First-principles data

Crystal	Symmetry	System	Method	Lattice thermal conductivity along the a axis within a single 100 nm grain [W/(m·K)]	Intragrain lattice thermal conductivity along b for a grain size of 100 nm [W/(m·K)]	Lattice contribution to the thermal conductivity along c within one grain of size 100 nm [W/(m·K)]
Tm2OS2	P21/c	at 600 K	r2SCAN	1.4	1.8	1.6
rhombohedral MnSiF6 (manganese fluosilicate)	#148	at T = 300 K	r2SCAN+U	2.2	2.2	3.0
monoclinic Ca2SiF8	#12	at T = 600 K	r2SCAN	1.9	1.6	2.5
BaTiGe2O7	C2	at 600 K	r2SCAN	1.9	1.4	2.1